Q: What does DFT (r2SCAN) give for monoclinic La-Fe-Zn compound La3FeZn (C2/m)?
A: The bulk elastic modulus is 32 GPa.

Q: What does DFT (r2SCAN) give for tetragonal La2Rh4Ge3Si (P-4m2)?
A: The bulk elastic modulus is 142 GPa.

Task: estimate the DFT (r2SCAN) result for Y3Ru2In (P4/mmm).
Answer: bulk elastic modulus 91 GPa

Q: What does DFT (r2SCAN) give for Mg5Ag4Sn (P4/mmm)?
A: The bulk elastic modulus is 64 GPa.

Q: What does DFT (r2SCAN) give for tetragonal Mg-Zn-Al compound MgZn2Al2 (I4/mmm)?
A: The bulk elastic modulus is 73 GPa.

Task: estimate the r2SCAN+rVV10 result for monoclinic Sr-Zn-Bi compound Sr3ZnBi (C2/m).
Answer: bulk elastic modulus 24 GPa

Q: What does DFT (r2SCAN) give for monoclinic Cu2In2SeS3 (C2)?
A: The bulk elastic modulus is 70 GPa.

Task: estimate the r2SCAN+rVV10 result for orthorhombic CuGaTeSe (I2_12_12_1).
Answer: bulk elastic modulus 64 GPa

Task: estimate the r2SCAN+rVV10 result for orthorhombic C2H7N3O3 (Pna2_1).
Answer: bulk elastic modulus 26 GPa

Q: What does DFT (r2SCAN) give for YZrRuIr (P4mm)?
A: The bulk elastic modulus is 158 GPa.

Q: What does DFT (r2SCAN) give for rhombohedral scandium zirconium titanium nitride Sc3Zr3TiN8 (R-3m)?
A: The bulk elastic modulus is 218 GPa.

Q: What does DFT (r2SCAN) give for Zr2AlC MAX phase (P6_3/mmc)?
A: The bulk elastic modulus is 132 GPa.

Q: What does DFT (r2SCAN) give for monoclinic barium bismuth vanadium oxide Ba2BiV3O11 (P2_1/c)?
A: The bulk elastic modulus is 57 GPa.

Q: What does DFT (r2SCAN) give for La2Pt3AuSi4 (P-4m2)?
A: The bulk elastic modulus is 147 GPa.

Task: estimate the r2SCAN+rVV10 result for BaLaPt2Sb2 (P-3m1).
Answer: bulk elastic modulus 80 GPa

Q: What does DFT (r2SCAN) give for rhombohedral Au-Ga-Sn compound Au6GaSn (R-3)?
A: The bulk elastic modulus is 106 GPa.

Q: What does DFT (r2SCAN) give for triclinic rhodium vanadium sulfide RhV3S6 (P-1)?
A: The bulk elastic modulus is 81 GPa.

Q: What does DFT (r2SCAN) give for hexagonal Y-Ir-In compound YIrIn (P-62m)?
A: The bulk elastic modulus is 119 GPa.

Q: What does DFT (r2SCAN) give for triclinic RuGe4P4 (P1)?
A: The bulk elastic modulus is 113 GPa.

Task: estimate the DFT (r2SCAN) result for tetragonal titanium manganese antimonide Ti5MnSb2 (I4/mcm).
Answer: bulk elastic modulus 113 GPa

Q: What does DFT (r2SCAN) give for β-V3S?
A: The bulk elastic modulus is 215 GPa.

Q: What does DFT (r2SCAN) give for Mg6AlO8 (Fm-3m)?
A: The bulk elastic modulus is 150 GPa.

Task: estimate the DFT (r2SCAN) result for SrSc4S6 (Cmcm).
Answer: bulk elastic modulus 79 GPa

Task: estimate the r2SCAN+rVV10 result for orthorhombic strontium phosphide Sr5P4 (Cmce).
Answer: bulk elastic modulus 47 GPa